Calculated properties

RPBE + harmonic transition-state theory on rescaled r2SCAN geometries and vibrations run on PtAl2 [Fm-3m], O migration by the interstitial mechanism, under 1 bar of O2, as if the solution stayed dilute and no compound formed (remark: not checked against measurements; a lower, broken-up form of the interstitial isn't counted; beyond the dilute limit, so only a formal value) finished: log10 of the permeability in atoms/(m s) (100 °C) = 32.0, log10 of the permeability in atoms/(m s) (400 °C) = 25.8, log10 of the permeability in atoms/(m s) (800 °C) = 22.9
PBEsol + harmonic transition-state theory on rescaled r2SCAN geometries and vibrations run on trigonal V2N (divanadium nitride) [P-31m], migration of the H interstitial, without tunneling correction, along the fastest diffusion direction, parallel to the (001) plane, p(H2) = 1 bar, dilute-solution approximation, compound formation ignored (remark: not checked against measurements; reaching this path from the most stable site may cost more) finished: log10 of the permeability in atoms/(m s) (800 °C) = 16.4